Computed values

Q: What does hybrid DFT (HSE06) give for a neutral Mo vacancy (site 1 of 4) in TiMo7 in P2/m (32-atom cell, Mo-rich) (remark: doubtful: it includes the strain energy of another functional's geometry)?
A: The energy of formation is 4.26 eV.

Q: What does DFT (LDA) give for a neutral Ta vacancy in TaPtS2Se2 in P3m1 (24-atom cell, from the pure elements) (remark: doubtful: it includes the strain energy of another functional's geometry)?
A: The energy of formation is 3.60 eV.

Q: What does vdW-DF-cx give for a neutral native Au interstitial in Au3La3Zn8 in P-1 (28-atom cell, from the pure elements) (remark: doubtful: it includes the strain energy of another functional's geometry)?
A: The energy of formation is 0.75 eV.

Task: estimate the DFT-PBEsol result for neutral Li in an interstitial position in Al2BaS2Se2 in Cccm (42-atom cell, from the pure elements).
Answer: energy of formation 0.73 eV

Task: estimate the DFT (LDA) result for a neutral La-on-Mg antisite in CuGaLaMg in F-43m (32-atom cell, from the pure elements) (remark: doubtful: it includes the strain energy of another functional's geometry).
Answer: energy of formation 0.56 eV

Task: estimate the MS1 result for a neutral Co-on-Fe antisite (next to 8 Co) in Fe5Co7Pt2 in C2/m (28-atom cell, from the pure elements) (remark: doubtful: it includes the strain energy of another functional's geometry).
Answer: energy of formation 0.28 eV

Q: What does MACE-MPA-0 (machine-learned potential) give for a neutral O vacancy (next to 1 Hf, 1 Si and 1 Ti) in HfO8Si2Ti in Immm (48-atom cell, from the pure elements)?
A: The energy of formation is 4.74 eV.

Q: What does DFT-PBEsol give for a neutral Zn-on-Ti antisite (site 2 of 2) in Ti3Pt2PdZnIn2 in Amm2 (27-atom cell, from the pure elements)?
A: The energy of formation is 1.21 eV.

Task: estimate the DFT-PBEsol result for a neutral La vacancy in LaPd6Bi in P4/mmm (32-atom cell, from the pure elements).
Answer: energy of formation 4.77 eV

Q: What does vdW-DF-C09 give for a neutral S vacancy (site 1 of 7) in P2S7 in P-1 (36-atom cell, P-rich)?
A: The energy of formation is 1.48 eV.

Q: What does DFT (r2SCAN) give for a neutral Ga-on-Al antisite in AlGa3NP3 in P3m1 (32-atom cell, from the pure elements)?
A: The energy of formation is 0.44 eV.

Q: What does DFT-PBEsol give for a neutral Pt vacancy (next to 7 Mg, 1 Mn and 4 Pt) in Mg5MnPt6 in Immm (24-atom cell, from the pure elements)?
A: The energy of formation is 2.04 eV.

Task: estimate the PET-OMAD-S (machine-learned potential) result for a neutral Sn vacancy (site 4 of 4) in Ge7Sn5 in P2 (24-atom cell, Sn-rich).
Answer: energy of formation 2.28 eV

Q: What does DFT-PBEsol give for a neutral Al vacancy (site 3 of 3) in Ga5Al3As4Sb4 in Cm (32-atom cell, from the pure elements) (remark: doubtful)?
A: The energy of formation is 2.63 eV.

Q: What does r2SCAN+SOC give for a neutral Ta vacancy in TaW2Mo in Imm2 (36-atom cell, from the pure elements) (remark: doubtful: it includes the strain energy of another functional's geometry)?
A: The energy of formation is 4.87 eV.

Q: What does hybrid DFT (HSE06) give for a neutral In-on-Pd antisite in Y2Rh3PdIn2 in P3m1 (32-atom cell, from the pure elements) (remark: doubtful: it includes the strain energy of another functional's geometry)?
A: The energy of formation is 0.66 eV.

Q: What does DFT-PBEsol give for a neutral Co-on-Al antisite (site 2 of 2) in Al3Co4Ti in I4/mmm (32-atom cell, from the pure elements)?
A: The energy of formation is 1.86 eV.

Task: estimate the vdW-DF3-opt2 result for a neutral La vacancy (next to 2 C and 4 Se) in CLa4Se3 in P2/c (32-atom cell, from the pure elements) (remark: doubtful: it includes the strain energy of another functional's geometry).
Answer: energy of formation 3.23 eV

Q: What does DFT-PBEsol give for a neutral Au-on-Pd antisite (next to 2 Au and 10 Pd) in AuPd8 in I4/mmm (27-atom cell, Au-rich)?
A: The energy of formation is -0.15 eV.

Task: estimate the DFT (r2SCAN) result for a neutral P vacancy in BCo2LaP in I4mm (25-atom cell, from the pure elements).
Answer: energy of formation 3.77 eV

Q: What does PET-OMAD-S (machine-learned potential) give for a neutral Sb vacancy (site 3 of 3) in Al3GaIn2Sb6 in P-4m2 (24-atom cell, from the pure elements)?
A: The energy of formation is 2.56 eV.

Task: estimate the hybrid DFT (HSE06) result for a neutral Pd vacancy in CuPdTe4 in P2/m (24-atom cell, from the pure elements) (remark: doubtful: it includes the strain energy of another functional's geometry).
Answer: energy of formation 2.09 eV

Task: estimate the DFT (r2SCAN) result for a neutral Nb-on-Pd antisite (site 5 of 5) in AgNbPd14 in P4/mmm (32-atom cell, from the pure elements).
Answer: energy of formation -1.62 eV

Task: estimate the DFT (r2SCAN) result for a neutral Ti vacancy (14-fold site) in Al2PTi6 in P-62m (54-atom cell, from the pure elements).
Answer: energy of formation 2.94 eV

Q: What does AM05 give for a neutral Al-on-Pd antisite in Ca2Pt3PdAl4 in P-4m2 (40-atom cell, from the pure elements) (remark: doubtful: it includes the strain energy of another functional's geometry)?
A: The energy of formation is 1.35 eV.

Task: estimate the DFT (LDA) result for a neutral Se vacancy (site 1 of 6) in SnGeSSe3 in P3m1 (36-atom cell, from the pure elements) (remark: doubtful: it includes the strain energy of another functional's geometry).
Answer: energy of formation 1.29 eV

Q: What does r2SCAN+SOC give for a neutral Te vacancy (site 2 of 2) in Rh2Te in P31m (27-atom cell, Rh-rich) (remark: doubtful: it includes the strain energy of another functional's geometry)?
A: The energy of formation is 2.54 eV.

Q: What does DFT-PBEsol give for a neutral B-on-S antisite in Nb4B2SnS in P-6m2 (32-atom cell, from the pure elements)?
A: The energy of formation is 2.27 eV.

Q: What does MACE-MPA-0 (machine-learned potential) give for a neutral Ti vacancy (site 1 of 4) in GePt4Si3Ti4 in R3m (36-atom cell, from the pure elements)?
A: The energy of formation is 2.89 eV.

Task: estimate the hybrid DFT (HSE06) result for a neutral Y vacancy (site 2 of 3) in Se5TeY5 in P-1 (33-atom cell, from the pure elements) (remark: doubtful: it includes the strain energy of another functional's geometry).
Answer: energy of formation 1.37 eV

Q: What does PET-OMat-S (machine-learned potential) give for a neutral Mo vacancy in MoN2Zn in P6_3mc (32-atom cell, from the pure elements)?
A: The energy of formation is 6.76 eV.

Q: What does PET-OMat-S (machine-learned potential) give for a neutral native S interstitial in MoS4Zr in P-3m1 (48-atom cell, from the pure elements) (remark: doubtful: it includes the strain energy of another functional's geometry)?
A: The energy of formation is 1.54 eV.